{"compound": "Na₄Ag₃Al₁₀Si₄", "space_group": "I4/mmm, tetragonal", "system": "pair: Ag Al", "method": "PET-MAD, in a cluster expansion on structures that the potential relaxed and DFT didn't", "disordering temperature by a learned potential's cluster expansion [K]": 2590, "share of antisites at 1000 K by a learned potential's cluster expansion [%]": 1.3, "ordering energy by a learned potential's cluster expansion [meV per atom]": 84}